When a near-interface V_In in a pseudomorphic In0.5Ga0.5As/InP(001) heterostructure (distance from interface 1 into InP = 6.7 Å, 4 bonds to P) is calculated with hybrid DFT (HSE06) (remark: one site in one model; the defect moves or rebonds away from this site), the integrated spin density in charge state 0 is 1 μB, the shortest P···P separation across the vacancy, charge state 0 is 2.25 Å and the Hirshfeld spin moment of the In atom carrying the most spin, charge state 0 is 0.23 μB.

When a near-interface Ga vacancy, Al2O3 on As-terminated (001) In0.5Ga0.5As (distance 2.4 Å into In0.5Ga0.5As from interface 2, As-terminated (001) lower face of In0.5Ga0.5As meeting Al2O3, site coordinated by 4 As) is calculated with hybrid DFT (HSE06) (remark: one site in one model; the defect moves or rebonds away from this site), the integrated spin density in charge state +1 is 0.00 μB and the shortest As···As separation across the vacancy, charge state +1 is 2.41 Å.

When substitutional carbon on the oxygen site with additional hydrogen in the vicinity of the amorphous Al2O3/bixbyite In2O3(001) interface (site in bixbyite In2O3, depth 6.2 Å, origin at interface 1) is calculated with hybrid DFT (HSE06) (remark: one site in one model), the integrated spin density in charge state +1 is 0.00 μB.

When a Si vacancy with 4 N in place of 4 C beside it near the interface of nitrided SiO2 on the polar faces of 4H-SiC (3.2 Å into 4H-SiC from interface 1, Si face (0001) of 4H-SiC against nitrided SiO2) is calculated with hybrid DFT (HSE06) (remark: one site in one model), the integrated spin density in charge state +2 is 0.00 μB.

When Se replacing a dangling-bond N atom whose back-bonds go to two Si and one Al, near an interface of Si3N4 on polar Al0.25Ga0.75N (Al0.25Ga0.75N(0001) metal face/a-Si3N4 interface 1, 1.1 Å into the Si3N4) is calculated with hybrid DFT (HSE06) (remark: one site in one model), the integrated spin density in charge state +1 is 1 μB, the minimum bond length at the Se atom (Se–Si bond), charge state +1 is 2.286 Å, the Q(Se) from IAO analysis, charge state +1 is -0.17 e and the Hirshfeld spin moment of the N atom carrying the most spin, charge state +1 is 0.43 μB.

When a regular Si-Si bond with an added O atom near the SiO2/relaxed Si0.25Ge0.75(001) interface (0.7 Å from interface 2 on the Si0.25Ge0.75 side) is calculated with hybrid DFT (HSE06) (remark: one site in one model; its rebonding leaves an atom further out short of a bond), the integrated spin density in charge state -1 is 1 μB, the minimum bond length at the O atom (O–Si bond), charge state -1 is 1.644 Å, the Q(O) from IAO analysis, charge state -1 is -0.90 e and the Hirshfeld spin moment of the Si atom carrying the most spin, charge state -1 is 0.52 μB.

We ran hybrid DFT (HSE06) on oxygen interstitial close to the amorphous HfO2/amorphous Al2O3 interface (on the a-Al2O3 side, 0.9 Å from interface 2, bonds: 2 O at charge +2, 2 Al and 2 Hf at charge -2) (remark: one site in one model; the defect moves or rebonds away from this site) and found that its integrated spin density in charge state -2 is 0.00 μB, its minimum bond length at the O atom (O–Al bond), charge state -2 is 1.741 Å and its Q(O) from IAO analysis, charge state -2 is -0.83 e.

We ran hybrid DFT (HSE06) on a complex of one oxygen vacancy and 2 hydrogen atoms near the interface of Si4O5N2 on Si(001) (in the amorphous Si4O5N2, 4.7 Å away from interface 1) (remark: one site in one model; the passivant doesn't stay bonded at the defect; the defect moves or rebonds away from this site; its rebonding leaves an atom further out short of a bond) and found that its integrated spin density in charge state +4 is 0.00 μB.

When oxygen-vacancy–nitrogen complex near the interface of an amorphous HfO2 film on amorphous SiO2 (in the amorphous HfO2, 5.5 Å away from interface 1) is calculated with hybrid DFT (HSE06) (remark: one site in one model; the defect moves or rebonds away from this site), the integrated spin density in charge state +4 is 1 μB, the minimum bond length at the N atom (N–O bond), charge state +4 is 1.305 Å, the Q(N) from IAO analysis, charge state +4 is 0.09 e and the Hirshfeld spin moment of the N atom carrying the most spin, charge state +4 is 0.51 μB.